CH3OH* + Cl* -> CH3O* + HCl* on Mo (110); rev-vdW-DF2 (remark: not checked against measurements); reaction energy at infinite separation of the adsorbed species 0.91 eV
rutile TiO2 with 1 Be for Ti and 1 O vacancy in 16 formula units, lowest arrangement found, stress-free, space group P1, the ideal rutile cell's axes a ≤ b, single domain at 0 K and fixed strain; DFT-LDA (remark: the same calculation in r2SCAN+rVV10 missed its lab check; the rutile cell is partly reconstructed; the rutile cell can't hold a distortion that may lower it; the cell is polar, so this may be a frozen ferroelectric's response; undoped rutile TiO2 comes out much too soft); ⟨ε_s⟩ 109; zero-frequency relative permittivity along a 73.6; static permittivity in the b direction 85.1; static relative permittivity along the c axis 169
interstitial Li in amorphous CaMgSi2O6, Fermi level at the middle of the band gap; r2SCAN+rVV10 on r2SCAN geometries (remark: not checked against measurements; a learned potential made the glass); ground-state charge state 1 e
the gas-phase dissociative ionization e⁻ + CF3C≡CF → C3F3 + F⁺ + 2 e⁻, parent molecule: tetrafluoropropyne; r2SCAN-D4//ωB97X-D3(BJ); thermochemical threshold E_th(0 K) 22.12 eV